Calculated properties

non-crystalline 70In2O3-16Al2O3-14Ga2O3 (mol%) by r²SCAN with HSE06's shift (remark: a learned potential made the glass) -> optical constant n at 633 nm 2.024
non-crystalline 36.2In2O3-46.2SnO2-11.5Ga2O3-6.2Al2O3 (mol%) by r²SCAN with HSE06's shift (remark: a learned potential made the glass) -> optical constant n at 633 nm 2.048